PrIrSi (P4/nmm) / PBEsol+SOC / DOS within ~0.2 eV of EF 1.992 states/eV per atom / maximum local spin moment 1.920 μ_B / magnitude of the largest atomic orbital magnetic moment 1.470 μ_B
SrCoCuZn (R3m) / r²SCAN / DOS within ~0.2 eV of EF 0.580 states/eV per atom / ⟨vF⟩ 4.440 10⁵ m/s / near-EF spin polarization -34.20 % / maximum local spin moment 1.762 μ_B
Nb15Ti (Pm-3m, no. 221), (110) plane strained biaxially by +0.8% / r²SCAN / DOS within ~0.4 eV of EF 1.411 states/eV per atom / ΔE vs. the undeformed cell 1.298 meV per atom / avg. in-plane stress (+ = tension) 1.054 GPa
Al6CuRh (P-6m2, no. 187) / GGA-PBEsol / computed energy gap 0.00 eV